DFT results

BaP<sub>2</sub>N<sub>4</sub> in Ima2, No. 46 was studied in DFT (r2SCAN), where its cell volume per atom equals 13.3 Å³ per atom.
Within r2SCAN+U, LiBeVO<sub>4</sub> in I2<sub>1</sub>2<sub>1</sub>2<sub>1</sub>, No. 24 is found to have a net spin moment of 0.00 μ_B/atom.
CsCuCl<sub>2</sub> in I4/mcm, No. 140 was studied in DFT (r2SCAN), where its net spin moment equals 0.00 μ_B/atom.
K<sub>2</sub>NaAlH<sub>5</sub> in Amm2, No. 38 was studied in hybrid DFT (HSE06), where its computed energy band gap equals 0.90 eV.
CaAuP in P6<sub>3</sub>/mmc, No. 194 was studied in DFT (PBEsol), where its formation energy per atom equals -0.93 eV/atom.
MnV3O4 in I4/mmm was studied in r2SCAN+U (remark: the magnetic order is undecided), where its max. atomic moment equals 4.15 Bohr magnetons, its magnetic polarization J equals 0.00 T and its lowest energy among non-FM spin configurations, referenced to FM equals -248 meV per magnetic atom.
Rb<sub>4</sub>CoS<sub>4</sub> in P-42<sub>1</sub>c, No. 114 was studied in DFT (r2SCAN), where its net spin moment equals 0.00 μ_B/atom.
pyrophanite (MnTiO<sub>3</sub>) in R-3, No. 148 (transition: Néel) was studied in r2SCAN+U fit to orders, mean field, where its mean-field Néel temperature T_N from energy mapping equals 104 K.